r²SCAN+rVV10 predicts that interstitially incorporated O close to where an amorphous HfO2 film meets a single layer of WS2 (3.7 Å into the amorphous HfO2 from interface 2, bonded to 2 Hf at charge 0, bonded to 4 Hf at charge -2) (remark: one site in one model; one charge is only metastable; includes a wider rearrangement of the stack; its depth differs with its charge; the same calculation in HSE06 missed its lab check) has a trap level Et(-1/-2) measured from EV of the WS2 monolayer of -0.11 eV.